NbMo5 [#12]; PET-MAD-S 1.6 (machine-learned potential); B_0 165 GPa
MnGaGe [#129]; PET-OMat-S (machine-learned potential); B_0 104 GPa
Ge4SnSiN8 [R3m]; PBEsol; B_0 231 GPa
cobalt tellurite (CoTeO3) [#62]; HSE06 (remark: not the ground state); B_0 93 GPa
Sr2Zn6Ga3 [#189]; MACE-MPA-0 (machine-learned potential); B_0 42 GPa
Ta3V3RhNi [#146]; PET-OMat-S (machine-learned potential); B_0 199 GPa
Co2PdNiGe8 [#5]; PET-OMat-S (machine-learned potential); B_0 116 GPa
MgHfSb [#69]; PBEsol; B_0 76 GPa
Mn2Co3Si [#65]; r2SCAN; B_0 210 GPa
Zr3S5Te [#146]; PET-OMat-S+D3(BJ) (machine-learned potential); B_0 34 GPa
TaTi3Mo2 [#123]; PBEsol; B_0 162 GPa
La2IrRh2Hg [C2/m]; PET-MAD-S 1.6 (machine-learned potential); B_0 121 GPa
Cd4ZnSe2S2Te [#5]; Stillinger-Weber (force field); B_0 58 GPa
FrCsAu6Se4 [C2/m]; PBEsol; B_0 13 GPa
V8Ir [#139]; PBEsol; B_0 224 GPa
CaAg2Sn [#59]; PET-OMat-S (machine-learned potential) (remark: doubtful: it relaxed to a cell whose proportions differ from the given one's by over 8%); B_0 44 GPa
Mg2Zn3O5 [#5]; MACE-MPA-0+D3(BJ) (machine-learned potential); B_0 132 GPa
Rb2OsO4 [I-42m]; HSE06; B_0 15 GPa
MnAl3 [#136]; MACE-MPA-0 (machine-learned potential); B_0 92 GPa
PbTa2V2O11 [R-3m]; SevenNet-l3i5 (machine-learned potential); B_0 90 GPa
Li4Ba4Bi3Sb [#107]; SevenNet-0 (machine-learned potential); B_0 31 GPa
LaYbSe2S [#36]; SOGGA; B_0 71 GPa
Ba3Ti2O6 [#139]; PBEsol; B_0 109 GPa
Mo3N2 [#167]; PET-OMAD-S (machine-learned potential); B_0 304 GPa